First-principles data

Formula & Symmetry & Case & Theory & Remark & Result \\
\hline
orthorhombic InMg$_2$Ba$_6$ & Fmmm, no. 69 & (100) surface plane, film 9.1 angstroms in thickness & HSE06 & doubtful: it includes the strain energy of another functional's geometry & surface energy 0.36 J/m2 \\
hexagonal ZrO & - & (10$\bar{1}$0) surface plane, film 16.7 angstroms in thickness & HSE06 & - & work function 3.67 eV \\
Ti3IrCo2 & P4/mmm & - & HSE06 & - & density of states within about 0.4 eV of the Fermi level 0.424 states/eV per atom; spin polarisation near the Fermi level 52.44 %; largest spin moment on one atom 1.743 μB \\
monoclinic Ga$_2$Ni$_3$La$_2$ & P2$_1$/m, no. 11 & neutral La-site vacancy (VLa) (12-fold site), supercell of 28 atoms & r2SCAN & - & mean outward shift of the defect site's first shell of neighbours -0.143 Å; largest shift of a host atom 0.191 Å \\
L12 SnNi$_3$ & Pm$\bar{3}$m, no. 221 & - & r2SCAN+SOC & - & density of states within about 0.4 eV of the Fermi level 0.767 states/eV per atom \\
Sr6Sb3O2 & I4/mmm & (101) surface, 9.7 Å film & HISS & - & work function 3.37 eV \\
In5P3Sb2 & C2 & - & DD-RSH-CAM & - & calculated widest gap near the Fermi level 0.728 eV; calculated gap between filled and empty levels 0.728 eV \\
cubic TlLiCs$_2$Cl$_6$ & Fm$\bar{3}$m, no. 225 & - & r2SCAN & - & calculated widest gap near the Fermi level 3.652 eV; calculated gap between filled and empty levels 2.045 eV \\
trigonal Zn$_5$CdMg$_2$O$_8$ & P3m1, no. 156 & neutral Zn-site vacancy (VZn) (site 2 of 5), supercell of 64 atoms & PBEsol & doubtful: the moment doesn't fit the electron count, so bands are partly filled on this k-mesh & net spin moment of the cell 1.459 μB; largest spin moment on one atom 0.349 μB \\
Fe3Co3Ni & R3m & - & PBEsol & - & formation energy 0.06 eV/atom \\
tetragonal GaAl$_5$IrCa & P4mm, no. 99 & - & r2SCAN & - & density 4.816 g/cm³; mean distance to the nearest neighbour 2.590 Å; lattice constant a 4.204 Å; lattice constant c 8.526 Å; mean distance from Ga to its 5 nearest neighbours 2.606 Å; mean distance from Al to its 5 nearest neighbours 2.634 Å \\
monoclinic Co$_3$Ru$_2$ & C2/m, no. 12 & - & LDA & doubtful: it includes the strain energy of another functional's geometry & formation energy 0.22 eV/atom \\